First-principles data

NbAs (space group I4_1md), unsupported (100) film with a thickness of 1.73 nm, made, number of atomic layers N = 10
functional: RPBE on rescaled r2SCAN geometries
remark: not checked against measurements
excess energy over the bulk crystal (0 K): 0.262 eV/atom
excess energy per nominal surface area (0 K): 2.02 J/m²

one added water molecule (whole or as two hydroxyls) in amorphous In-Zn oxide (In:Zn = 1:3), at a site beside a void where it rests at charge 0 as two hydroxyls, with O bonded to Zn at 2.00 Å, In at 2.14 Å, Zn at 2.15 Å, and O bonded to Zn at 1.94 Å, Zn at 2.02 Å, Zn at 2.10 Å
functional: HSE06 (relaxed in HSE06)
remark: a learned potential made the glass; not checked against measurements, and a related check on crystals missed; one site in one model; includes a lasting rearrangement of the glass
energy as two hydroxyls less that as the whole molecule: -0.47 eV

rutile SnO2 (space group P4_2/mnm), Os_Sn center, charge +3, spin 1/2, about D2h symmetry, nucleus: O with 3 Sn at 2.04 to 2.12 Å, 3.76 Å from the atom with the most spin, mean of 4 alike
functional: r2SCAN on HSE06 geometries
quadrupole coupling eQVzz/h of ¹⁷O: 6.84 MHz
net spin on the atom (in its Voronoi cell): 0.021 electrons

cubic GaAs, Be_Ga–O_As complex, charge -1, spin 1/2, about Cs symmetry, nucleus: Ga with 4 As at 2.44 to 2.46 Å, 4.06 Å from the atom with the most spin
functional: r2SCAN on HSE06 geometries
remark: this charge is never the stable one
net spin on the atom (in its Voronoi cell): 0.027 electrons